SrHfN₂O₈ (space group P3̄, trigonal) by DFT (r2SCAN) (remark: doubtful) => mean electron effective mass 3.32 electron masses
Mg2Mn2S3Se (space group C2/m) by DFT (PBEsol) (remark: doubtful) => mean electron effective mass 1.16 electron masses
rhombohedral S (space group R3̄, rhombohedral), P = 0.5 GPa by HLE17 => mean electron effective mass 1.52 electron masses
MgAgAs-type TiPtGe, shear strain of +1.2% between the [001] and [110] directions by DFT (r2SCAN) (remark: doubtful) => mean electron effective mass 0.57 electron masses
CH3PbNO (space group Pnma) by rVV10 => mean electron effective mass 0.82 electron masses
Cs₂HI (space group P4/mbm, tetragonal), (001) plane strained biaxially by -0.5% by DFT (PBEsol) => mean electron effective mass 0.60 electron masses
MgZnS₂ (space group P3m1, trigonal) by PBEsol+D3(BJ) => mean electron effective mass 0.20 electron masses
Hf2Pt2S3Se5 (space group P3m1) by r2SCAN+D3(BJ) => mean electron effective mass 0.57 electron masses
Ba₂ZrSnS₆ (space group Pmn2₁, orthorhombic) by DFT (r2SCAN) => mean electron effective mass 0.40 electron masses
hexagonal WO₃ (space group P6/mmm, hexagonal) by DFT-LDA => mean electron effective mass 0.22 electron masses [experiment: WO3 (P21/c): electron mass = 0.9 m_e (298 K, approximate value)]
C₄H₄GaI₃N₂ (space group P1̄, triclinic), (001) plane strained biaxially by +1.6% by DFT-LDA => mean electron effective mass 4.60 electron masses
KTaO3 (space group Pm-3m), +1% biaxial strain in the (110) plane, other dimensions held by DFT (PBEsol) => mean electron effective mass 0.39 electron masses [experiment: unstrained KTaO3 (perovskite, Pm-3m): electron mass = 0.8 m_e (density-of-states, Seebeck coefficient)]
C₁₂H₁₂Cl₄N₂Ni (space group P1̄, triclinic) by r2SCAN+D3(BJ) (remark: doubtful) => mean electron effective mass 1.04 electron masses
B₂SbAs (space group Cm, monoclinic) by hybrid DFT (HSE06) (remark: doubtful) => mean electron effective mass 0.29 electron masses
Sr₂Ca₂PBiO (space group I4mm, tetragonal) by DFT (PBEsol) => mean electron effective mass 0.19 electron masses
Rb₃TaTe₄ (space group I4̄3m, cubic) by hybrid DFT (HSE06) => mean electron effective mass 0.80 electron masses
Sr₂Ta₂O₇ (space group Cmc2₁, orthorhombic), +1.5% strain along [010], no Poisson relaxation by DFT (r2SCAN) => mean electron effective mass 0.73 electron masses
rhombohedral perovskite LaAlO₃, shear strain of +1.2% between the [11̄00] and [112̄0] directions by DFT (r2SCAN) => mean electron effective mass 0.62 electron masses
C₂H₆Ca (space group P2₁/c, monoclinic) by HSE06+D3(BJ) => mean electron effective mass 0.73 electron masses
CI₃F (space group Pnma, orthorhombic) by rVV10 (remark: doubtful) => mean electron effective mass 1.55 electron masses
MoWO₆ (space group P4mm, tetragonal), uniaxially strained by -0.8% along [110] by DFT (PBEsol) (remark: doubtful) => mean electron effective mass 0.30 electron masses
Na2AuGaF6 (space group C2/m), +1% biaxial strain in the (100) plane by hybrid DFT (HSE06) => mean electron effective mass 0.80 electron masses
K2BaTa2O7 (space group I4/mmm) by r2SCAN+rVV10 => mean electron effective mass 0.46 electron masses
C6Al2Cl10N2S4 (space group P-1), at 6 GPa by HISS => mean electron effective mass 1.60 electron masses